[BEEF-vdW] MnAu5 (space group Pmmn), biaxial ε∥ = +2.4%, (100) plane: mean density of states in a window of roughly ±0.4 eV centred on EF = 0.387 states/eV per atom, spin polarization ratio near the Fermi energy = -27.54 %, maximum atom-resolved spin moment = 4.018 Bohr magnetons